Q: What does transition-state theory on r²SCAN+rVV10 with PBEsol's prefactor give for a single Cu adatom on 1 ML pseudomorphic Ni/Ru(0001) (remark: not checked against measurements; the added element's arrangement is assumed; only a scale, as the barrier is under 3 kT)?
A: The hopping rate per path in the easiest direction at 100 °C is 1.6e+11 s⁻¹, the hopping rate per path in the easiest direction at 250 °C is 3.4e+11 s⁻¹ and the hopping rate per path in the easiest direction at 400 °C is 5e+11 s⁻¹.

Q: What does PBEsol (partly with r²SCAN force constants) + T-matrix and Boltzmann transport give for La substituting for Ga in rhombohedral GaInZnO4 in R3m, rhombohedral (ordered model, q = 0, defect density 1e20 cm⁻³, orientational average) (remark: the same calculation in r2SCAN missed its lab check; the real, disordered material conducts heat much less well; probably a little high, from the phonon mesh)?
A: The reduction in lattice thermal conductivity at room temperature is 24 % and the increase in thermal resistivity at room temperature is 14 m K/kW.